| compound | case | method | remark | result |
|---|---|---|---|---|
| a vacancy of Ga in free-standing monolayer GaSe | - | r2SCAN+rVV10 with spin–orbit coupling | such values missed their lab check | (-2/-1) defect level above the top of the valence band 2.89 eV; (-2/-1) defect level below the bottom of the conduction band -0.32 eV; defect level ε(-1/-2) with respect to the vacuum level -3.17 eV |
| amorphous SiO2 with 4.1 F per nm² | ligand transfer F* + BCl3 → Cl* + BFCl2, which hands Cl to a top Si atom (originally bonded to 3 O and 1 F), 1.45 nm² cell | r2SCAN+rVV10 | one patch of a glass that a learned potential made | zero-point vibrational energy correction to the barrier from the adsorbed state -0.01 eV; ΔZPE of the transition state relative to the separated reactants 0.00 eV; change in zero-point energy on adsorption, before reaction 0.02 eV; zero-point energy correction to the reaction energy, from separated reactants to separated products 0.00 eV |
| isolated neutral Ti–Os atom pair | lowest state found, positive when the dipole vector (− to +) points toward Os | scalar-relativistic r2SCAN | - | electric dipole moment at an internuclear distance of 0.7 Å -2.95 D; electric dipole moment at an internuclear distance of 0.8 Å -2.74 D; electric dipole moment at an internuclear distance of 0.9 Å -3.02 D; electric dipole moment at an internuclear distance of 1 Å -3.53 D; electric dipole moment at an internuclear distance of 1.1 Å -3.93 D; electric dipole moment at an internuclear distance of 1.2 Å -4.05 D |
| wurtzite-type GaN with scandium substituted on 33.3% of the cation sites | (0001)-oriented film at -2% biaxial strain, single Ga32Sc16N48 special quasirandom structure | LDA | the same calculation in r2SCAN+rVV10 missed its lab check | ε_xx^∞ (x ⊥ c) 6.10; ion-clamped dielectric constant parallel to c 6.32 |